Calculated properties

PBEsol on r2SCAN geometries run on cubic AlRu (space group No. 221), vacancy-mediated iridium diffusion, replacing ruthenium, with a ruthenium-site vacancy as its partner (remark: not checked against measurements) finished: impurity–vacancy binding energy (positive if attractive) = 0.04 eV
optB88-vdW//rev-vdW-DF2 run on the reaction Ta((CH3)3CN)(N(CH3)2)2(NH2)* → Ta((CH3)3CN)(HN(CH3)2)(N(CH3)2)(NH)* on N-terminated ε-TaN(10-11) (remark: the same calculation in rev-vdW-DF2 missed its lab check; the barrier may be far too high, as the path may not begin at the reactant's lowest pose) finished: activation energy from the adsorbed reactant = 1.37 eV
HSE06 on r2SCAN geometries run on amorphous In-Ga-Zn oxide (In:Ga:Zn = 1:3:2), In atom (neighbours O at 2.03, 2.14, 2.16, 2.23 and 2.24 Å; nearest metal Ga at 2.95 Å; 2.18 Å from the defect) at an O vacancy (charge +2; the missing O was bonded to 2 In and 1 Ga; nearest metals In at 2.2 Å, Ga at 2.8 Å, In at 3.0 Å, Zn at 3.2 Å and Ga at 3.3 Å) (remark: such values missed their lab check, which had only other elements; a learned potential made the glass) finished: ¹¹⁵In quadrupolar coupling constant C_Q = 398 MHz, quadrupole asymmetry parameter η = 0.72
GGA-PBEsol run on Mo (space group No. 229), ordered alloy with iridium at a site fraction x = 1/16 on the molybdenum sublattice, Mo15Ir (Pm-3m), neutral cell finished: average lattice parameter a referred to the host unit cell = 3.126 Å
PBEsol on HSE06 geometries run on alpha-Al2O3 (space group No. 167), Au_Al, charge 0, spin 1, about C3 symmetry, nucleus: O with 4 Al at 1.85 to 1.97 Å, 4.75 Å from the atom with the most spin, mean of 3 alike finished: isotropic ¹⁷O HFCC = -1.83 MHz, ¹⁷O anisotropic HFCC A_aniso (A∥ = A_iso + 2A_aniso) = -1.08 MHz, e²qQ/h for ¹⁷O = 2.38 MHz, Voronoi atomic spin population ρ = 0.013 electrons
r2SCAN+rVV10 run on α-cristobalite SiO2(101) with 4.9 single silanols per nm², Co atom (in C2CoNO3; bonded to N and 2 C, and to O of the surface) of the adsorbed product of the step Co(CO)3(NO) → Co(CO)2(NO)* + CO, coverage 0.61 per nm² (remark: the product may have lower forms) finished: Co-N bond distance = 1.62 Å, min. Co-C bond distance = 1.76 Å, length of the longest cobalt–carbon bond = 1.77 Å, Co–O(surf) bond length = 2.09 Å, vertical distance above the highest heavy atom of the adsorbate-free surface = 1.3 Å
LDA run on 8-formula-unit SrTiO3 perovskite supercell with 1 Ba substituted for Sr and 1 Zr for Ti, one quasi-random cell, stress-free, space group R3 (remark: not checked against measurements) finished: computed energy gap = 2.2 eV
r2SCAN on r2SCAN+rVV10 geometries run on hydroxylated w-ZnO(0001) with a bridging OH coverage of 5.6 nm⁻², O atom (in HO2; bonded to O, and to Zn of the surface; accepting an H bond from O) of reacted H2O2 (split into HO2 (on Zn) and H (on O)), surface coverage 0.92 nm⁻² (remark: the slab has an unscreened polarization field; other products may be lower) finished: ground-state q_Bader(O) = -0.65 e
rev-vdW-DF2//r2SCAN+rVV10 run on α-AlF3(01-12) at its sixfold-coordinated site, ligand transfer F* + BCl3 → Cl* + BFCl2, which hands Cl to a top Al atom (originally bonded to 6 F), lateral cell area of 1.92 nm² (remark: not checked against measurements) finished: binding energy of the reactant on the surface before reaction (negative if bound) = -0.80 eV, overall reaction energy, separated reactants to separated products = -0.21 eV, reaction energy before product desorption, relative to the separated reactants = -0.63 eV, desorption energy of the product molecule = 0.42 eV
HSE run on ZrO2, tetragonal, S.G. P42/nmc, cation sites 6.25% Ca and 6.25% Mo, no applied stress, one SQS realization with cell contents Zr28Ca2Mo2O64 (remark: not checked against measurements; the tetragonal cell is distorted, and is tetragonal only on average) finished: computed energy gap (counting any defect levels) = 3.8 eV
optB88-vdW//rev-vdW-DF2 run on reaction Rh(Cp)* → Rh(cyclo[CCHCHCHCH])* + H* on Al/Rh-terminated RhAl(110) precovered with 2.0 Al(CH3) per nm², simulation cell of 1.01 nm² in the surface plane (remark: the same calculation in rev-vdW-DF2 missed its lab check on clean surfaces' barriers) finished: activation energy from the adsorbed reactant = 1.24 eV, transition-state destabilisation relative to the clean surface, both energies referenced to the gas (positive = less stable) = -1.16 eV
r2SCAN+rVV10 run on CoCp(CO)2 adsorbed on W(110), with half a layer of O in threefold hollows (2×1), molecular adsorbate, areal density 0.88 nm⁻² (remark: at best metastable, as a reacted form is lower in r2SCAN+rVV10) finished: adsorbate net charge from Bader analysis = -1.56 e, adsorption-induced work function change = -0.83 eV